{"formula": "silicon carbide (SiC)", "sg": "Pbam", "experiment": "SiC (α, hexagonal, P63mc): hole mass = 1 m_e", "xc": "r²SCAN, averaged at 300 K, over all directions", "mean hole mass [mₑ]": 0.92}
{"formula": "TlSbO3", "sg": "R-3", "case": "(0001) surface", "xc": "r²SCAN+rVV10", "semilocal ionisation energy [eV]": 5.39, "semilocal electron affinity [eV]": 2.71}
{"formula": "ordered In0.5Ga0.5F2", "sg": "Pnma", "xc": "r²SCANh", "volume [Å³ per atom]": 14}
{"formula": "RbBa2Sr2Ca2H5S4", "sg": "I4/mmm", "xc": "r²SCAN+U ΔSCF, scaled to measurement", "remark": "in a strongly distorted host", "estimated energy of Ce³⁺'s lowest 4f-5d absorption [eV]": 2.75}
{"formula": "Sc2MoO6", "sg": "P321", "xc": "DFT-r2SCAN", "shear modulus [GPa]": 71, "Young's modulus [GPa]": 186}
{"formula": "Sr16Bi8Sc7RhO48", "sg": "P-1", "case": "(11-1) surface", "xc": "DFT-r2SCAN", "remark": "may be polar", "surface energy [J/m²]": 1.2}
{"formula": "ordered Mg0.5Cd0.5BeS2", "sg": "P21", "case": "phosphorus incorporated on the sulfur sublattice (PS)", "xc": "r²SCAN, against HSE06's band edges", "defect's acceptor level, above the valence-band top [eV]": 1.49, "defect's deepest level, from the nearer band edge [eV]": 1.49, "peak energy of the acceptor's emission [eV]": 2.22, "defect's classical barrier to capture [eV]": 2.57}
{"formula": "CaIrZn", "sg": "Cmcm", "xc": "DFT-r2SCAN", "bulk modulus [GPa]": 96}
{"formula": "MgIr2O6", "sg": "P321", "xc": "DFT-r2SCAN", "shear modulus [GPa]": 115, "Young's modulus [GPa]": 296}
{"formula": "NO2TaTi2", "sg": "P3121", "xc": "DFT-r2SCAN", "bulk modulus [GPa]": 251}
{"formula": "ordered Mg0.25Zn0.75Se", "sg": "P-43m", "xc": "DFT-HSE06", "computed least direct gap [eV]": 2.69, "computed band gap with spin-orbit coupling [eV]": 2.55}
{"formula": "Cr2MgPt9", "sg": "P4/mmm", "case": "(113) surface plane", "xc": "learned potential, on a structure that it relaxed and DFT didn't", "adsorption energy of O by a learned potential, on a structure that it relaxed and DFT didn't [eV]": 0.52, "adsorption energy of CO by a learned potential, on a structure that it relaxed and DFT didn't [eV]": -1.62, "adsorption energy of O less that of CO by a learned potential, on a structure that it relaxed and DFT didn't [eV]": 2.14}
{"formula": "XA-type CoFe2Si", "case": "interstitial hydrogen (H(i))", "xc": "DFT-r2SCAN", "remark": "in a cell of 16 atoms", "binding energy of one added H atom [eV]": -1.01, "volume that one added H atom takes up [Å³]": 4.3}
{"formula": "Na3SrNb4O12", "sg": "P42mc", "xc": "DFT-r2SCAN", "volume [Å³ per atom]": 12}
{"formula": "ordered Na1.5Li0.5Mo3Se4", "sg": "P-1", "xc": "DFT-r2SCAN", "magnetic moment [μB per atom]": 0.0}
{"formula": "NH4Cu2Mg2Br7", "sg": "Pc", "xc": "DFT-r2SCAN", "formation energy [eV per atom]": -0.9}
{"formula": "As2CaIn2", "sg": "R-3m", "xc": "an optimally tuned hybrid (PBE-based, with a spin-orbit correction)", "computed excess of the least direct gap over the band gap, by the optimally tuned hybrid [eV]": 0.00}
{"formula": "Al3CaLaO7", "sg": "P21", "xc": "DFT-HSE06", "volume [Å³ per atom]": 13}
{"formula": "Hg2Ra9Se9", "sg": "I4/mmm", "xc": "DFT-r2SCAN", "electronic permittivity by r2SCAN": 5.36}
{"formula": "AlCo3Mn2", "sg": "Cmmm", "xc": "r²SCAN, from the Fermi surface", "mean plasma frequency [eV]": 3.28}
{"formula": "nickel gallium sulfide (NiGa2S4)", "sg": "P-3m1", "case": "(0001) surface plane", "xc": "r²SCAN+rVV10", "ionization energy [eV]": 4.8}
{"formula": "platinum cobaltate delafossite", "xc": "r²SCAN+U", "magnetic moment [μB per atom]": 0.0}
{"formula": "Sn2Ge2O7", "sg": "P-1", "xc": "DFT-r2SCAN", "shear modulus [GPa]": 41, "Young's modulus [GPa]": 106}
{"formula": "Al2Co3Sc3Te", "sg": "P4/nmm", "xc": "DFT-PBEsol", "volume [Å³ per atom]": 17}
{"formula": "La5Zn2O2", "sg": "Ima2", "xc": "r²SCAN+rVV10", "magnetic moment [μB per atom]": 0.0}
{"formula": "Ag2Mg2O3", "sg": "R-3m", "xc": "DFT-r2SCAN", "volume [Å³ per atom]": 11}
{"formula": "BiLaO3", "sg": "P-43m", "xc": "r²SCAN+U", "bulk modulus [GPa]": 65}
{"formula": "AlAuTe2", "sg": "I-42d", "xc": "DFT-HSE06", "computed least direct gap [eV]": 1.13, "computed band gap with spin-orbit coupling [eV]": 0.95}
{"formula": "B4CKN3", "sg": "P-6m2", "xc": "DFT-r2SCAN", "density [g/cm³]": 1.87, "energy above competing phases [meV/atom]": 21, "cohesive energy [eV/atom]": 6.29}
{"formula": "InNaS2", "sg": "R-3m", "xc": "DFT-r2SCAN", "density [g/cm³]": 4.01, "energy above competing phases [meV/atom]": -72, "cohesive energy [eV/atom]": 3.45}
{"formula": "CeCoGa", "sg": "C2/m", "xc": "DFT-PBEsol", "formation energy [eV per atom]": -0.6}
{"formula": "Ir2KO4", "sg": "P21/m", "xc": "DFT-r2SCAN", "volume [Å³ per atom]": 15}